First-principles data

Task: estimate the r2SCAN ΔSCF on HSE06 geometries result for an O atom (bonded to 1 Si at 1.55 Å; 0.0 Å from the defect's centre; 0.8 Å into the amorphous SiO2 from the interface) at an O dangling bond (backed by one Si) (charge -1; 0.8 Å into the amorphous SiO2 from the interface) in a stack of structural model 2 of SiO2 on (111)-oriented Si (remark: atoms' shifts narrowly missed their lab check; one small model of the interface).
Answer: core-level O 1s binding-energy shift (relative to the mean line inside the amorphous SiO2 without the defect) -5.38 eV

Task: estimate the PBEsol ΔSCF on r2SCAN+rVV10 geometries result for an O atom (bonded to C and Ti, and to Cu of the surface; one of 2 alike) of intact adsorbed Ti(OMe)4 on bare Cu(111) (coverage 1.14 per nm²) (remark: not checked against measurements).
Answer: core-level O 1s binding-energy shift (relative to O bonded to C and Ti in gaseous Ti(OMe)4, after adding the adsorbate-free surface's work function) -0.39 eV

Q: What does HSE06 ΔSCF give for an added O atom (bonded to 1 Si at 1.62 Å and 2 Hf at 2.04 to 2.29 Å; 1.1 Å into the amorphous HfO2 from the interface) at interstitial O (charge -2; 1.1 Å into the amorphous HfO2 from the interface) in a stack of amorphous HfO2/amorphous SiO2 heterostructure (remark: atoms' shifts narrowly missed their lab check; one small model of the interface)?
A: The core-level O 1s binding-energy shift (relative to the mean line inside the amorphous HfO2 without the defect) is -0.48 eV.

Q: What does HSE06 ΔSCF on r2SCAN geometries give for Mg on Zr's site next to Nb on Zr's site in monoclinic ZrO2 (P21/c) (charge -1, atom: O with 1 Nb at 1.85 Å, 1 Mg at 2.11 Å and 1 Zr at 2.22 Å, 1.9 Å from the defect) (remark: such values missed their lab check)?
A: The core-level O 1s binding-energy shift (relative to the same site in the perfect crystal) is 0.19 eV and the core-level O 1s binding-energy shift (relative to the mean over O's sites in the perfect crystal) is -0.06 eV.

Task: estimate the r2SCAN ΔSCF result for an O atom (neighbours Ga at 1.85 Å (which has 5 O), Zn at 1.97 Å (4 O), In at 2.20 Å (6 O), In at 2.58 Å (6 O)) in amorphous multicomponent oxide with In, Ga and Zn cations in a mole ratio of 2:1:2 (pristine, quenched model 6) (remark: not checked against measurements; a learned potential made the glass).
Answer: core-level O 1s binding-energy shift (relative to its element's mean in the defect-free film) -0.43 eV

Task: estimate the r2SCAN ΔSCF result for an O atom (neighbours Ga at 1.84 Å (which has 4 O), Ga at 1.86 Å (4 O), Zn at 2.01 Å (4 O); 2.18 Å from the defect) at an O vacancy (charge +2; the missing O was bonded to 2 Ga and 1 Zn; nearest metals Ga at 2.0 Å, Ga at 2.3 Å, Ga at 2.6 Å, Zn at 2.7 Å and In at 3.4 Å) in amorphous multicomponent oxide with In, Ga and Zn cations in a mole ratio of 1:4:1 (remark: not checked against measurements; a learned potential made the glass; includes a lasting rearrangement of the glass; without the cell's charged background, about 0.2 eV higher per unit of positive charge).
Answer: core-level O 1s binding-energy shift (relative to its element's mean in the defect-free film) 0.42 eV

Q: What does HSE06 ΔSCF on r2SCAN geometries give for an O atom (neighbours Ga at 1.81 Å (which has 4 O), Zn at 1.92 Å (4 O), Zn at 2.01 Å (4 O); 3.58 Å from the defect) at an O vacancy holding one H (charge -1; as H on metal; the missing O was bonded to 2 Ga and 2 Zn; nearest metals Ga at 1.7 Å, Zn at 2.1 Å, Ga at 2.3 Å, Zn at 2.4 Å and Zn at 2.8 Å) in amorphous GaZnO_x (Ga/Zn = 1/1) (remark: not checked against measurements; a learned potential made the glass; it may ionize in a larger cell; metals trap two of the electrons; without the cell's charged background, about 0.2 eV higher per unit of positive charge)?
A: The core-level O 1s binding-energy shift (relative to its element's mean in the defect-free film) is -0.67 eV.

Task: estimate the HSE06 ΔSCF on r2SCAN geometries result for an O atom (of a hydroxyl; neighbours Ga at 1.93 Å (which has 5 O), Ga at 1.93 Å (4 O); H at 0.970 Å; 0.97 Å from the defect) at interstitial H (charge +1; as a hydroxyl; nearest metals Ga at 2.5 Å, Ga at 2.5 Å, Zn at 2.9 Å, In at 3.0 Å and In at 4.0 Å) in amorphous multicomponent oxide with In, Ga and Zn cations in a mole ratio of 1:2:1 (remark: a learned potential made the glass; includes a lasting rearrangement of the glass; without the cell's charged background, about 0.2 eV higher per unit of positive charge).
Answer: core-level O 1s binding-energy shift (relative to its element's mean in the defect-free film) 2.14 eV

Q: What does r2SCAN ΔSCF give for an O atom (neighbours In at 2.06 Å (which has 4 O), In at 2.21 Å (6 O), In at 2.24 Å (5 O), In at 2.25 Å (6 O); 2.52 Å from the defect) at an O vacancy (charge +2; the missing O was bonded to 3 In and 1 Zn; nearest metals Zn at 2.2 Å, In at 2.4 Å, In at 2.5 Å, In at 2.6 Å and In at 3.0 Å) in amorphous multicomponent oxide with In, Ga and Zn cations in a mole ratio of 5:1:3 (remark: not checked against measurements; a learned potential made the glass; without the cell's charged background, about 0.2 eV higher per unit of positive charge)?
A: The core-level O 1s binding-energy shift (relative to its element's mean in the defect-free film) is 0.25 eV.

Task: estimate the LAK ΔSCF on r2SCAN geometries result for an O atom (neighbours Ga at 1.88 Å (which has 4 O), In at 2.08 Å (4 O), In at 2.13 Å (4 O); 2.35 Å from the defect) at an O vacancy (charge 0; the missing O was bonded to 3 In and 1 Ga; nearest metals In at 1.6 Å, In at 2.0 Å, Ga at 2.4 Å, In at 2.4 Å and In at 3.7 Å) in amorphous InGaO_x (In/Ga = 1/1) (remark: not checked against measurements; a learned potential made the glass).
Answer: core-level O 1s binding-energy shift (relative to its element's mean in the defect-free film) -0.14 eV

Q: What does HSE06 ΔSCF on r2SCAN+rVV10 geometries give for an O atom (in C5HF6O2; bonded to C, and to Hf of the surface) of reacted hexafluoroacetylacetone (enol) (split into C5HF6O2 (on Hf and O) and H (on O)) on clean (001)-oriented monoclinic HfO2 surface (areal coverage of 0.95 per square nanometer) (remark: not checked against measurements; the surface is metastable, as it has a lower form; other products may be lower)?
A: The core-level O 1s binding-energy shift (relative to O bonded to C in gaseous Hhfac) is -1.98 eV.

Task: estimate the LAK ΔSCF on r2SCAN geometries result for an O atom (neighbours In at 2.05 Å (which has 6 O), In at 2.10 Å (5 O), In at 2.10 Å (5 O); 2.07 Å from the defect) at an O vacancy (charge +2; the missing O was bonded to 3 In; nearest metals In at 1.8 Å, In at 2.4 Å, In at 2.5 Å, In at 3.2 Å and In at 3.3 Å) in amorphous In-Ga-Zn oxide (In:Ga:Zn = 10:1:1) (remark: not checked against measurements; a learned potential made the glass; without the cell's charged background, about 0.2 eV higher per unit of positive charge).
Answer: core-level O 1s binding-energy shift (relative to its element's mean in the defect-free film) 0.46 eV

Task: estimate the PBEsol ΔSCF on HSE06 geometries result for an O atom (bonded to 3 Hf at 1.95 to 2.78 Å; 2.6 Å from the defect's centre; 7.2 Å into the amorphous HfO2 from the interface) at an O vacancy (charge +2; 5.3 Å into the amorphous HfO2 from the interface) in a stack of HfO2 film on the Si(001) substrate (remark: atoms' shifts narrowly missed their lab check; one small model of the interface; includes a wider rearrangement of the stack; atoms move off their sites; the defect has rebonded away from its first site; not converged with the cell's size).
Answer: core-level O 1s binding-energy shift (relative to the mean line inside the amorphous HfO2 without the defect) 0.00 eV and initial-state part of the O 1s shift (relative to the mean line inside the amorphous HfO2 without the defect) 0.07 eV

Q: What does HSE06 ΔSCF on r2SCAN geometries give for an O atom (neighbours Ga at 1.80 Å (which has 4 O), Zn at 1.88 Å (4 O), Zn at 2.03 Å (5 O); 2.35 Å from the defect) at interstitial H (charge -1; as H on metal; nearest metals Ga at 1.6 Å, Zn at 1.7 Å, Zn at 2.8 Å, Ga at 3.1 Å and Zn at 3.4 Å) in amorphous GaZnO_x (Ga/Zn = 1/2) (remark: not checked against measurements; a learned potential made the glass; usually not the lowest form at this charge; includes a lasting rearrangement of the glass; without the cell's charged background, about 0.2 eV higher per unit of positive charge)?
A: The core-level O 1s binding-energy shift (relative to its element's mean in the defect-free film) is -0.59 eV.

Q: What does HSE06 ΔSCF on r2SCAN geometries give for N on O's site next to a vacancy of O in alpha-SnO (P4/nmm) (charge -1, atom: O with 4 Sn at 2.17 to 2.32 Å and 1 N at 2.78 Å, 2.8 Å from the defect) (remark: such values missed their lab check)?
A: The core-level O 1s binding-energy shift (relative to the perfect crystal) is -0.32 eV.

Q: What does r2SCAN ΔSCF give for an O atom (neighbours In at 2.10 Å (which has 5 O), In at 2.11 Å (6 O), In at 2.19 Å (6 O); 2.38 Å from the defect) at interstitial H (charge -1; as H on metal; nearest metals In at 1.8 Å, In at 2.1 Å, In at 2.8 Å, In at 3.1 Å and In at 3.2 Å) in amorphous In-Zn oxide (In:Zn = 5:1) (remark: not checked against measurements; a learned potential made the glass; usually not the lowest form at this charge; without the cell's charged background, about 0.2 eV higher per unit of positive charge)?
A: The core-level O 1s binding-energy shift (relative to its element's mean in the defect-free film) is -0.99 eV.

Task: estimate the r2SCAN ΔSCF result for an O atom (bonded to 1 Si at 1.62 Å and 1 La at 2.20 Å with an angle of 149°; bonded to the added La; 3.7 Å into the amorphous SiO2 from the electrode's outer plane) at La on Si's site (2.9 Å into the amorphous SiO2 from the electrode's outer plane) in a stack of a-SiO2 between two TiN(001) contacts (1.7 extra O/nm²) (remark: atoms' shifts narrowly missed their lab check; one small model of the interface; atoms move off their sites).
Answer: core-level O 1s binding-energy shift (relative to the same atom without the defect) -2.07 eV

Q: What does PBEsol ΔSCF on r2SCAN+rVV10 geometries give for an O atom (in C9H21O6Ti; bonded to C and Ti; accepting an H bond from O; one of 3 alike) of the adsorbed product of the step O-Ti(OiPr)3* + O3 → O-Ti(OiPr)2(OCMe2-OOOH)* (earlier: Ti(OiPr)4 binds at O-H and loses OiPr as iPrOH) on (001)-oriented anatase TiO2 after surface hydroxylation (4.7 × 10¹⁴ terminal OH groups/cm²) (areal coverage of 0.78 per square nanometer) (remark: not checked against measurements; the real surface's full reconstruction is left out; the product may have lower forms)?
A: The core-level O 1s binding-energy shift (relative to O bonded to C and Ti in gaseous Ti(OiPr)4) is -0.08 eV.

Q: What does HSE06 ΔSCF give for an O atom (bonded to 3 Al at 1.74 to 1.85 Å; 2.4 Å from the defect's centre; 3.0 Å into the amorphous Al2O3 from the interface) at an O vacancy (charge 0; 2.0 Å into the amorphous Al2O3 from the interface) in a stack of amorphous ZrO2/amorphous Al2O3 heterostructure (remark: atoms' shifts narrowly missed their lab check; one small model of the interface)?
A: The core-level O 1s binding-energy shift (relative to the same atom without the defect) is 0.27 eV.

Q: What does LAK ΔSCF on r2SCAN geometries give for an O atom (neighbours Ga at 1.82 Å (which has 3 O), Ga at 1.89 Å (5 O), In at 2.10 Å (6 O); 2.7 Å from the defect) at an O vacancy (charge 0; the missing O was bonded to 3 Ga; nearest metals Ga at 1.4 Å, Ga at 1.6 Å, Ga at 2.3 Å, In at 3.2 Å and In at 3.7 Å) in amorphous InGaO_x (In/Ga = 1/2) (remark: not checked against measurements; a learned potential made the glass; includes a lasting rearrangement of the glass)?
A: The core-level O 1s binding-energy shift (relative to its element's mean in the defect-free film) is -0.92 eV.

Task: estimate the PBEsol ΔSCF on r2SCAN+rVV10 geometries result for an O atom (in C2H7OSn; bonded to H and Sn, and to Zn of the surface; donating an H bond to O) of the adsorbed product of the step O-SnMe3* + H2O → O-SnMe2(OH)* + CH4 (earlier: SnMe4 binds at O-H and loses Me as CH4) on (0001) face of wurtzite-structure ZnO after hydroxylation, carrying 5.6 OH bridges per nm² (areal coverage of 0.92 per square nanometer) (remark: not checked against measurements; the slab has an unscreened polarization field; the product may have lower forms).
Answer: core-level O 1s binding-energy shift (relative to O bonded to 2 H in gaseous H2O) -5.39 eV

Q: What does HSE06 ΔSCF give for an O atom (bonded to 1 Ga at 1.82 Å, 1 Zn at 1.98 Å and 1 In at 2.05 Å; 2.1 Å from the defect's centre; 1.8 Å into the amorphous InGaZnO4 from the interface) at a Ga vacancy with added H (charge -2; 1.1 Å into the amorphous InGaZnO4 from the interface) in a stack of simulation model 2 of a non-crystalline SiO2 layer over non-crystalline InGaZnO4 (remark: atoms' shifts narrowly missed their lab check; one small model of the interface; includes a wider rearrangement of the stack; atoms move off their sites)?
A: The core-level O 1s binding-energy shift (relative to the same atom without the defect) is -1.63 eV.

Task: estimate the LAK ΔSCF on r2SCAN geometries result for an O atom (neighbours Zn at 1.98 Å (which has 4 O), Zn at 1.99 Å (4 O), Zn at 2.02 Å (4 O), In at 2.15 Å (5 O)) in amorphous InZnO_x (In/Zn = 1/2) (pristine, quenched model 4) (remark: not checked against measurements; a learned potential made the glass).
Answer: core-level O 1s binding-energy shift (relative to its element's mean in the defect-free film) 0.46 eV

Task: estimate the PBEsol ΔSCF on r2SCAN+rVV10 geometries result for an O atom (in a molecule with no bond to the surface; bonded to C and Si; accepting 2 H bonds from O) of intact adsorbed SiMe3(OMe) on hydroxylated alpha-phase Al2O3 (0001) with 15.3 × 10¹⁴ bridging OH groups per cm² (areal coverage of 0.73 per square nanometer) (remark: not checked against measurements).
Answer: core-level O 1s binding-energy shift (relative to O bonded to C and Si in gaseous SiMe3(OMe)) -0.59 eV